Calculated properties

1. Ca2GeO4 (Fddd): r²SCAN minimum optical phonon frequency ω<sub>min</sub> at the Γ point (imaginary modes negative) 98.82 cm^-1, average κ<sub>L</sub> at 300 K 7.388 W/m·K, κ<sub>l</sub>,avg (300 K, no isotope scattering) 7.457 W/m·K; vs experimental value: Ca2GeO4 (cunyite, Pnma): thermal conductivity = 0.03 W/(cm K), or 3 W/(m K) (298 K, Cr4+-doped laser crystal)
2. trigonal YLa<sub>2</sub>O<sub>3</sub> (P-3m1): MACE-MPA-0 (machine-learned potential) minimum optical phonon frequency ω<sub>min</sub> at the Γ point (imaginary modes negative) 97.06 cm^-1
3. trigonal ordered Mg<sub>0.5</sub>Hg<sub>0.5</sub>S (P3m1), uniaxial strain ∥ [1-100]: +1.5%: GGA-PBEsol minimum optical phonon frequency ω<sub>min</sub> at the Γ point (imaginary modes negative) 23.22 cm^-1
4. tetragonal Pd<sub>2</sub>TiSb (P4/mmm): PET-OMAD-S (machine-learned potential) minimum optical phonon frequency ω<sub>min</sub> at the Γ point (imaginary modes negative) 47.45 cm^-1
5. trigonal InCaNaF<sub>6</sub> (P3): GGA-PBEsol minimum optical phonon frequency ω<sub>min</sub> at the Γ point (imaginary modes negative) 67.52 cm^-1, mean high-frequency relative permittivity 2.551, static refractive index n(0) averaged over directions 1.597, n<sub>e</sub> − n<sub>o</sub> 0.037
6. monoclinic GaTaSeCl<sub>4</sub> (C2): r2SCAN+rVV10 minimum optical phonon frequency ω<sub>min</sub> at the Γ point (imaginary modes negative) -26.69 cm^-1
7. rhombohedral MoPbF<sub>6</sub> (R-3): GGA-PBEsol minimum optical phonon frequency ω<sub>min</sub> at the Γ point (imaginary modes negative) 60.30 cm^-1
8. rhombohedral InCu<sub>2</sub>TlCl<sub>6</sub> (R-3), pressurized to 1 GPa: PET-OMat-S (machine-learned potential) minimum optical phonon frequency ω<sub>min</sub> at the Γ point (imaginary modes negative) 35.49 cm^-1